Simulation summary

At the r2SCAN meta-GGA level, an isolated [100] wire in vacuum, 0.48 nm in diameter, of titanium(III) nitride (space group Fm-3m) (8 atoms per repeat, as Ti4N4) shows a density of states at the Fermi level of 0.392 states/(eV atom).

According to RPBE on rescaled r²SCAN geometries, a free-standing 0.58 nm diameter [100] nanowire of RhAl (space group Pm-3m) (6 atoms per repeat, as Al3Rh3) has a density of states at the Fermi level of 0.611 states/(eV atom).

At the LDA on PBEsol geometries level, a-Ir<sub>65</sub>P<sub>35</sub> (melt-quenched) (remark: a learned potential made the glass) shows a density of states at the Fermi level of 0.58 states/(eV atom).

At the DFT (PBEsol) level, randomly placed Si atoms on W sites in W (space group Im-3m) (12.0 per 100 lattice sites) shows a density of states at the Fermi level of 0.45 states/(eV atom).

According to r²SCAN on PBEsol geometries, amorphous AuAl (melt-quenched) (remark: a learned potential made the glass) has a density of states at the Fermi level of 0.27 states/(eV atom) and an energy above the P21/m crystal of 0.113 eV/atom.

According to PBEsol + non-self-consistent spin-orbit coupling on rescaled r²SCAN geometries, a freestanding 0.45-nm-thick (110)-oriented thin film of moly disilicide (space group I4/mmm) (2 atomic layers) has a density of states at the Fermi level of 0.655 states/(eV atom).

According to r²SCAN on PBEsol geometries, aluminum atoms randomly occupying hafnium lattice sites in hafnium(III) nitride (space group Fm-3m) (2.9 per 100 lattice sites, or 6% of the Hf sites) has a density of states at the Fermi level of 0.29 states/(eV atom).

According to PBEsol + non-self-consistent spin-orbit coupling on rescaled r²SCAN geometries, a freestanding 0.52-nm-thick (100)-oriented thin film of tantalum monoarsenide (space group I4<sub>1</sub>md) (3 atomic layers) has a density of states at the Fermi level of 0.676 states/(eV atom).